DFT results

ScWGe2 (I4/mmm, no. 139)
functional: r²SCAN
mean atomic volume: 16.5 Å^3/atom

CeTm2O4 (R-3m, no. 166)
functional: r²SCAN+U
E_f: -3.73 eV per atom

In2SnO4 (P42_12, no. 90)
functional: r²SCAN+rVV10
mean atomic volume: 14.9 Å^3/atom

CaBi2ZrS6 (C2/m, no. 12)
functional: r²SCAN
magnetization M: 0.00 μB per atom